Computed values

At the HSE06 level, oxygen vacancy with incorporated sulfur near the interface between amorphous Al2O3 and the amorphous InGaZnO4 beneath it (0.4 Å into the a-Al2O3 from interface 2) (remark: one site in one model; includes a wider rearrangement of the stack; a lower state of another sort isn't counted; an unsure charge correction; a lower structure may be missing; the defect moves or rebonds away from this site; its depth differs with its charge; not checked against measurements) shows an energy gain on capture of a free S atom (positive if bound) without change of the charge state +2 of 2.63 eV, a detachment energy of sulfur as a free atom when the Fermi level lies at the valence band edge of amorphous InGaZnO4 of 8.81 eV and a binding energy with respect to atomic S (positive = exothermic binding) at E_F = E_V + E_g/2 of amorphous InGaZnO4 of 3.56 eV.